Simulation summary

Within r2SCAN-D4/SMD//B3LYP-D4, the aqueous oxidation of the In-P bond of In(OH)2(H2O)-PH2 (a cluster model of InP) by H2O2 (no further explicit waters, etchant at 1 mol/L, multistep oxidation) (remark: this method missed its lab check; the change with temperature is unreliable; B3LYP-D4 and ωB97M-V disagree, so the saddle may be misplaced; the metal has fewer neighbors than in many solids, so may react far more easily than its film; the metal may hold too few waters; ωB97M-V's barriers on metals are below measured ones) is found to have a log10 of the Eyring rate per bond in s⁻¹ (80 °C, 1 mol/L of etchant) of -1.3.
the reaction Ru(C2H5)Cp(CO)2* → Ru(cyclo[CCHCHCHCH])(C2H5)(CO)2* + H* on Ru(10-15) precovered with 8.9 CO per nm² (1.69 nm² cell) was studied in RPBE//rev-vdW-DF2 (remark: the barrier may be far too high, as the path may not begin at the reactant's lowest pose; any barrier to entering the layer is left out), where its energy of the transition state relative to the gas-phase reactant equals 3.24 eV.
The reaction Si-O + HF → Si-F + H-O of one molecule with one Si-O bond in Y₂Si₂O₇ in the amorphous state (attack at the Si of one SiO4 unit, 1.64 Å bond taken as typical, leaving O shared by 2 Si with a bridging angle of 134°) was studied in rev-vdW-DF2 on r2SCAN+rVV10 geometries (remark: barely checked against measurements; a learned potential made the glass; other bonds change too; probably about 0.2 eV too low, to judge by coupled cluster on molecules; the search is unsure in glasses with a metal; leaves out any barrier to the bond's final parting), where its transition-state energy (relative to the free gas and the empty glass) equals 1.08 eV.
Within r2SCAN+rVV10, the reaction SnCl4(g) → SnCl3* + Cl* (dissociative adsorption; SnCl3 goes to the Si rest atom and Cl to the Si adatom) at an adatom and the nearest rest atom (bare Si and bare Si) on clean Si(111) 2×2 adatom structure (1.54 nm² supercell) is found to have a change in the cell's outward dipole (with the products adsorbed, from the surface before the step) of -0.50 e Å.
H₂* + Cl* → HCl* + H* on the mixed silicon–titanium-terminated (0001) surface of Ti₅Si₃ was studied in optB88-vdW//rev-vdW-DF2 (remark: the same calculation in rev-vdW-DF2 missed its lab check; the program warned about an electronic state; only an estimate, as no saddle converged), where its activation barrier from the separately adsorbed reactants equals 1.60 eV.
An O atom (bonded to 3 Ti of the surface; one of 2 alike) of reacted RuO4 (split into ORu (on Ti) and 3 × O (on Ti)) on bare Ti(0001) slab (adsorption density 0.84 nm⁻²) was studied in r2SCAN ΔSCF on r2SCAN+rVV10 geometries (remark: not checked against measurements; other products may be lower), where its core-level O 1s binding-energy shift (relative to O bonded to Ru in gaseous RuO4, after adding the adsorbate-free surface's work function) equals -4.34 eV, its initial-state part of the O 1s shift (relative to O bonded to Ru in gaseous RuO4, after adding the adsorbate-free surface's work function) equals -1.79 eV and its final-state (screening) part of the O 1s shift (relative to O bonded to Ru in gaseous RuO4, after adding the adsorbate-free surface's work function) equals -2.55 eV.
Within r²SCAN, a Zn atom (bonded to 4 O; 3.11 Å from the defect) at interstitial H (charge +1; as a hydroxyl; nearest metals Zn at 2.2 Å, In at 2.5 Å, In at 2.7 Å, Zn at 2.8 Å and Zn at 2.9 Å) in amorphous In-Zn-O with In:Zn = 1:2 (remark: such values missed their lab check; a learned potential made the glass) is found to have a quadrupole coupling C_Q of ⁶⁷Zn of -7.3 MHz and a field-gradient asymmetry η of 0.83.
the formation of RuH(CH₃)Cl₂(CO)₂ from RuCl₂(CO)₂ and CH₄ by gas-phase oxidative addition was studied in r2SCAN-D4//ωB97X-D3(BJ) (remark: the same calculation in ωB97M-V missed its lab check on activation energies; a lower saddle may exist), where its transition-state enthalpy at 298 K (relative to the separated reactants, singlet path, step 2 of 2) equals 116.3 kJ/mol.
the reaction of H₃PO₄ with SiF₃–OSi(OH)₃ (model compound for SiO₂) that cleaves the Si–O linkage in aqueous solution (no further explicit waters, etchant at 1 mol/L, associative path) was studied in LC-ωPBE-D3(BJ)/SMD//B3LYP-D4 (remark: this method missed its lab check), where its Gibbs energy of the reactant complex relative to the separated reactants (25 °C) equals 9.9 kJ/mol, its Gibbs energy of the first transition state relative to the separated reactants (Si-O forms, 25 °C) equals 17.8 kJ/mol, its Gibbs energy of the first intermediate relative to the separated reactants (adduct, 25 °C) equals 8.0 kJ/mol, its Gibbs energy of the second intermediate relative to the separated reactants (adduct, 25 °C) equals 45.0 kJ/mol, its Gibbs energy of the third transition state relative to the separated reactants (Si-O breaks, 25 °C) equals 57.4 kJ/mol and its Gibbs energy of the product complex relative to the separated reactants (25 °C) equals 35.1 kJ/mol.
Intact adsorbed SOCl2 on hydroxylated monoclinic HfO₂(1̄11) surface (2.3 terminal OH/nm², 2.3 bridging OH/nm²) (adsorption density 0.76 nm⁻²) was studied in r2SCAN on r2SCAN+rVV10 geometries (remark: partly dissociated, with a bond stretched by over 18%; at best metastable, as a reacted form is lower), where its shift of the vacuum level by the adsorbate (relative to the adsorbate-free surface) equals 0.56 eV.
Within r2SCAN ΔSCF on r2SCAN+rVV10 geometries, an F atom (bonded to Ga of the surface) of reacted SF6 (split into F3S (with no bond to the surface), F (on In), F (on As) and F (on Ga)) on bare In₀.₅Ga₀.₅As(110) surface (adsorption density 0.69 nm⁻²) (remark: not checked against measurements; the alloy is an ordered stand-in; other products may be lower) is found to have a core-level F 1s binding-energy shift (relative to F bonded to S in gaseous SF6) of -5.89 eV, an initial-state part of the F 1s shift (relative to F bonded to S in gaseous SF6) of -2.71 eV and a final-state (screening) part of the F 1s shift (relative to F bonded to S in gaseous SF6) of -3.18 eV.
Within ωB97M-V//r2SCAN+rVV10, the ligand transfer F* + Al(CH3)3 → CH3* + AlF(CH3)2, which hands CH3 to a top Y atom (originally bonded to 3 O and 3 F) on bixbyite-structure Y₂O₃(111) fluorinated to 3.1 F per nm² (1.94 nm² surface cell) (remark: r2SCAN+rVV10 missed its lab check on barriers; a higher saddle may lie on the way; a lower path may exist; the barrier may be largely the molecule's release from another site; the saddle may be that of another motion) is found to have a transition-state energy (relative to the separated reactants) of 0.38 eV and a reverse barrier (from the adsorbed products) of 2.44 eV.
H interstitial in amorphous In-Ga-Zn-O (In:Ga:Zn = 1:1:4) (156-atom model no. 2) was studied in HSE06 + transition-state theory with r2SCAN prefactors (remark: a learned potential made the glass; the activation energy is too high, to judge by measurements), where its log10 of the defect's diffusivity in cm²/s (charge +1, at 100 °C) equals -17.1, its log10 of the defect's diffusivity in cm²/s (charge +1, at 200 °C) equals -13.8 and its log10 of the defect's diffusivity in cm²/s (charge +1, at 300 °C) equals -11.7.
Interstitial Si in α-Al2O3 [R-3c] (charge +2, no free-carrier scattering, 1e20 defects/cm³) was studied in PBEsol (partly with r2SCAN force constants) + T-matrix and Boltzmann transport (remark: the same calculation in r2SCAN missed its lab check on dopants that give free carriers; the defect's scattering is probably a little low), where its lattice thermal conductivity at 300 K (perpendicular to c) equals 23.7 W/(m K) and its lattice thermal conductivity at 300 K (along c) equals 24.1 W/(m K).
Within rev-vdW-DF2, Ni(CH₂CHCH₂)₂* → Ni(CH₂CHCH₂)(CH₂CHCH)* + H* on the Ni-terminated δ-Ni₂Si(100) surface (b < a < c setting) with 13.4 Si/nm² preadsorbed (surface cell area 1.05 nm²) (remark: this method missed its lab check on clean surfaces' barriers; the surface itself rearranges) is found to have an activation barrier from the adsorbed reactant of 1.28 eV and an energy of the transition state relative to the gas-phase reactant of -1.65 eV.
Within r²SCAN, an In atom (bonded to 7 O; to 6 O without the defect; 3.33 Å from the defect) at an O vacancy with one H 6.0 Å away (charge -1; as H on metal; the missing O was bonded to 1 In and 2 Ga; the metals nearest to the vacant site are In at 2.0 Å, Zn at 2.3 Å, Ga at 2.5 Å, Ga at 3.0 Å and In at 3.1 Å) in amorphous phase of In-Ga-Zn-O with 2:3:1 cation stoichiometry (remark: such values missed their lab check, which had only other elements; a learned potential made the glass; it may ionize in a larger cell; metals trap two of the electrons, and in HSE06 such forms are almost never as stable as charge +1) is found to have a quadrupole coupling C_Q of ¹¹⁵In of 203 MHz and a field-gradient asymmetry η of 0.59.
the gas-phase protolysis SnCl2 + HBr → SnBrCl + HCl was studied in PBE0-D3(BJ)//ωB97X-D3(BJ), where its reaction enthalpy at 298 K equals -13.1 kJ/mol.
Zn_Si near the a-SiO₂/a-InGaZnO₄ interface (1.0 Å into the amorphous SiO2 from interface 1, at a site bonded to 4 O, Fermi level at the VBM of amorphous InGaZnO4, against hcp Zn and Si) was studied in HISS (remark: one site in one model; a hybrid's energy for a metal is a doubtful reference; not checked against measurements), where its formation energy (charge -1) equals 10.84 eV.
Within HSE06 on r2SCAN geometries, bulk GaN (P63mc) in which zirconium occupies 2.78% of the gallium positions (impurity density 1.2×10²¹ cm⁻³) (without spin-orbit coupling, periodic arrangement of neutral dopant atoms, undoped bulk r2SCAN cell dimensions) (remark: not checked against measurements) is found to have a dopant scattering potential for electrons (rms matrix element times cell volume, between states 0.61 Å⁻¹ apart and 1.21 eV from the band edge) of 25 eV Å³.
An O atom (bonded to 3 In and 1 Zn; 2.48 Å from the defect) at an O vacancy (charge +2; the missing O was bonded to 1 In, 1 Ga and 2 Zn; nearest metals Ga at 2.3 Å, Zn at 2.3 Å, Zn at 2.5 Å, In at 2.6 Å and Zn at 3.1 Å) in amorphous phase of In-Ga-Zn-O with 3:2:1 cation stoichiometry was studied in HSE06 on r2SCAN geometries (remark: such values missed their lab check; a learned potential made the glass), where its quadrupole coupling C_Q of ¹⁷O equals -2.07 MHz.
Within ωB97M-V/C-PCM//B3LYP-D4, the aqueous cleavage of the Si-N bond of Si(NH2)3-NH2 (a cluster model of silicon nitride) by F⁻ (6 further explicit waters, etchant at 1 mol/L, associative path) (remark: this method missed its lab check) is found to have a Gibbs energy of the reactant complex relative to the separated reactants (25 °C) of 27.9 kJ/mol, a Gibbs energy of the first transition state relative to the separated reactants (Si-F forms, 25 °C) of 60.2 kJ/mol, a Gibbs energy of the first intermediate relative to the separated reactants (adduct, 25 °C) of 47.3 kJ/mol, a Gibbs energy of the second transition state relative to the separated reactants (H transfer, 25 °C) of 44.0 kJ/mol, a Gibbs energy of the second intermediate relative to the separated reactants (adduct, 25 °C) of 23.3 kJ/mol and a Gibbs energy of the third transition state relative to the separated reactants (Si-N breaks, 25 °C) of 45.5 kJ/mol.
Randomly placed Ge atoms on Cu sites in copper (Cu) [Fm3̄m] (N_defects/N_sites = 2.9/100) was studied in GGA-PBEsol, where its density equals 9.28 g/cm³ and its volume change from the perfect crystal with as many sites (uncertain by 0.5 points or more) equals 1.3 %.
Within ωB97M-V/C-PCM//B3LYP-D4, OH⁻-mediated Si–N bond breaking in the Si(OH)₃-NHSiH₃ cluster model of silicon nitride in water (microsolvated with 1 extra H2O, 1 mol·L⁻¹ etchant, associative (via adduct)) (remark: this method missed its lab check; in ωB97M-V/SMD it lies below a neighboring minimum, so is no barrier from that side; with so few waters the separated reactants lie too high, so the etchant seems too reactive) is found to have a Gibbs energy of the third transition state relative to the separated reactants (Si-N breaks and H transfer, 25 °C) of 10.5 kJ/mol.
Within HSE06 (partly with r2SCAN force constants) + T-matrix and Boltzmann transport, antimony on the gallium site (SbGa) in indium gallium zinc oxide (ZnInGaO₄) [R3m] (ordered approximant, 1×10²⁶ neutral defects/m³) (remark: the same calculation in r2SCAN missed its lab check; the real, disordered material conducts heat much less well) is found to have a mean phonon-defect scattering rate from the mass change alone (1.5 THz) of 0.33 ns⁻¹.